single hydrogen atom at an oxygen vacancy site in amorphous In-Ga-Zn oxide, cation ratio In:Ga:Zn = 1:2:1, averaged over sites, EF = CBM, ½O₂ and ½H₂ references
functional: DD-PBE0
remark: a learned potential made the glass; not checked against measurements
formation energy in charge state +1: 3.73 eV

one N atom replacing one O atom in amorphous In-Ga oxide (In:Ga atomic ratio 2:1), in place of an O atom that was bonded to Ga at 1.86 and 1.94 Å and In at 2.26 Å, Fermi level at the bottom of the conduction band, with 1/2 N₂ and 1/2 O₂ as references
functional: DD-PBE0
remark: a learned potential made the glass; not checked against measurements, and a related check on crystals missed; one site in one model
formation energy in charge state +1: 5.21 eV
formation energy in charge state -1: 3.53 eV